* CdZn₅Se₄Te₂ in P31m, No. 157: DFT-r2SCAN atomic volume 25.6 A^3/atom
* PbGe₂SSe₂ in Imm2, No. 44, at 6 GPa: CHGNet 0.3.0 (machine-learned potential) atomic volume 22.2 A^3/atom